* bare GaN(0001̄)-2×2 surface with Ga adatoms, reaction Ga(CH3)3(g) → Ga(CH3)2* + CH3* (dissociative adsorption; Ga(CH3)2 goes to the N rest atom and CH3 to the Ga adatom) at an adatom and the nearest rest atom (bare Ga and bare N), 1.05 nm² simulation cell: rev-vdW-DF2//r²SCAN+rVV10 (remark: not checked against measurements) adsorption energy before reaction (negative if bound) -1.77 eV, reaction energy (from the separated reactants to the product) -3.11 eV